DFT results

compound  system  theory  remark  result
180-degree domain wall lying in (110) in ferroelectric Pca21 ZrO2  with the tetragonal pattern reversed and the polar layers in register  HSE06 on r²SCAN+rVV10 geometries  not checked against measurements  wall energy 199.7 mJ/m²; barrier for the whole wall to move one step (with oxygen staying in its cation tetrahedron) 483.7 mJ/m²
180° DW on (11-20) in wurtzite-type AlN  armchair inversion domain wall, biaxial strain of -4% normal to the polar axis  PBEsol  not checked against measurements  wall energy 357.9 mJ/m²; barrier for the whole wall to move one step 428.5 mJ/m²; change in polarization across the wall 308.6 μC/cm²
90° ferroelectric domain wall lying in the (101) plane of Pca2_1 HfO2 in the head-to-tail configuration  a twin that exchanges a and c, by the operation (c,b,a)  PBEsol  not checked against measurements  wall energy 405.8 mJ/m²; barrier for the whole wall to move one step (with oxygen staying in its cation tetrahedron) 191.6 mJ/m²; change in polarization across the wall (with oxygen staying in its cation tetrahedron) 75.5 μC/cm²
180-degree domain wall lying in (010) in ferroelectric Pca21 Hf0.5Zr0.5O2  with the tetragonal pattern reversed and the polar layers shifted by half a cell, cations ordered in planes that alternate along c, at -3% biaxial strain across the polar axis  r2SCAN  not checked against measurements  wall energy 243.8 mJ/m²; barrier for the whole wall to move one step (with oxygen staying in its cation tetrahedron) 348.3 mJ/m²; change in polarization across the wall (with oxygen staying in its cation tetrahedron) 124.7 μC/cm²
180° DW on (10-10) in wurtzite-type ZnS  zigzag polarity-inversion boundary (IDB*), -4% strain along both axes perpendicular to the polar axis  r2SCAN  not checked against measurements  wall energy 206.8 mJ/m²; barrier for the whole wall to move one step 338.9 mJ/m²; change in polarization across the wall 142.8 μC/cm²
180-degree domain wall lying in (010) in ferroelectric Pca21 Hf0.75Zr0.25O2  with the tetragonal pattern kept and the polar layers shifted by half a cell, cations ordered with one Zr in each 12-atom cell  LDA on r²SCAN+rVV10 geometries  not checked against measurements; the cell's two walls differ  wall energy 376.5 mJ/m²; barrier for the whole wall to move one step (with oxygen staying in its cation tetrahedron) 144.9 mJ/m²